DFT results

Compound & Case & Functional & Remark & ¹¹⁵In nuclear quadrupole coupling constant (C_Q) [MHz] \\
\hline
amorphous InGaZnO4 with a low mass density of 5.24 g cm⁻³ & In atom (bonded to 5 O at 2.06 to 2.15 Å), melt-quench model no. 1, without defects & r2SCAN with semicore states & such values missed their lab check, which had only other elements; a learned potential made the glass & 243 \\